Computed values

ordered Mg₀.₅Cd₀.₅Se in Pc was studied in GGA-PBEsol (remark: doubtful), where its static εr equals 12.